{"compound": "amorphous In-Ga-O with In:Ga = 1:2", "system": "O atom (bonded to 2 In and 2 Ga; 3.68 Å from the defect) at interstitial H (charge -1; as a hydroxyl; nearest metals Ga at 2.4 Å, Ga at 2.5 Å, Ga at 2.7 Å, Ga at 2.8 Å and In at 3.2 Å)", "method": "HSE06 on r2SCAN geometries", "remark": "such values missed their lab check; a learned potential made the glass; it may ionize in a larger cell; metals trap two of the electrons, and in HSE06 such forms are almost never as stable as charge +1; the sign means little, as η is near 1", "¹⁷O QCC (C_Q) [MHz]": 3.74}
{"compound": "wurtzite GaN", "space_group": "P63mc", "system": "Sc on Ga's site next to Zn on Ga's site, charge 0, spin 1/2, about Cs symmetry, nucleus: Ga with 4 N at 1.94 to 1.95 Å, 4.43 Å from the atom with the most spin, mean of 2 alike", "method": "r2SCAN on HSE06 geometries", "site spin magnetisation (Voronoi-cell integration) [electrons]": 0.000}